Calculated properties

When the Ag-vacancy pair (AgCd–VTe) in zinc-blende CdTe (F-43m) (charge +1, atom: Te with 1 Ag at 2.71 Å and 3 Cd at 2.80 to 2.82 Å, 2.7 Å from the defect) is calculated with PBEsol ΔSCF on r2SCAN geometries (remark: such values missed their lab check, which had only other elements), the ΔEB(Te 3d) relative to the perfect crystal is 0.05 eV.